With r2SCAN+rVV10, we obtain for the ligand transfer O* + SiF4 → O-SiF3* + F*, which hands F to a top Si atom (originally bonded to 4 O) on a-SiO2 with 1.4 free OH/nm² (1.45 nm² surface cell) (remark: one patch of a glass that a learned potential made; the site is in a strained three-membered ring; the surface is metastable, as it has a lower form) a F-Si separation at the saddle point (bond formed in the reaction) of 2.11 angstrom, a Si-O separation at the saddle point (bond formed in the reaction) of 1.85 angstrom, a r(Si-F) at the TS, bond broken of 1.71 angstrom and a minimum possible magnitude of the TS imaginary frequency of 178 cm^-1.